DFT results

compound	case	method	Sr 5s AO contribution to the excess-electron MO (optimized anion) [%]	C 2p AO contribution to the excess-electron MO (optimized anion) [%]	contribution from outside the free atoms' occupied shells to the extra electron's orbital in the optimised anion [%]	excess-electron orbital RMS radius (optimised anion) [angstrom]
gaseous SrMe	name: methylstrontium	ωB97M-V//ωB97X-D3(BJ)	80	5	12	3.2